Within HISS, MoCu in Pnma, #62 (remark: doubtful: it includes the strain energy of another functional's geometry) is found to have an energy relative to the Pmma structure of 15.11 meV/atom.

Within MEAM (force field), FeMn in R$\bar{3}$m, #166 (remark: not the ground state) is found to have an energy relative to the Pmma structure of 21.43 meV/atom.